GGA-PBE run on Ta2Ag in I4/mcm finished: N(E) within ~0.2 eV of EF = 0.801 states/eV per atom
GGA-PBEsol run on CrWB2 in Amm2, -1.2% biaxial strain in the (100) plane finished: N(E) within ~0.2 eV of EF = 0.543 states/eV per atom, average band velocity magnitude at EF = 4.316 10⁵ m/s, average in-plane normal stress (+ tensile, − compressive) = -8.348 GPa
HSE06@PBE run on orthorhombic Zr3N2O3 in Cmc21 finished: computed band gap Eg = 4.28 eV
PBE+D3(BJ) run on orthorhombic ordered Ge0.25Sn0.75O in Pmm2, at 4.5 GPa finished: volume = 15.2 Å^3/atom
DFT-LDA run on rhombohedral In2Cu3Ni3 in R-3m finished: N(E) within ~0.2 eV of EF = 0.537 states/eV per atom
r²SCAN+rVV10 run on orthorhombic VWTi2O8 in Cmmm (remark: not the ground state) finished: net spin moment = 0.25 μ_B/atom
SevenNet-l3i5 (machine-learned potential) run on orthorhombic Hf2AlKS5O in Amm2 (remark: without LO-TO splitting) finished: top zone-centre optical mode = 604 cm^-1
DFT-LDA run on Li2I3 in R-3c, at 4 GPa finished: N(E) within ~0.2 eV of EF = 0.504 states/eV per atom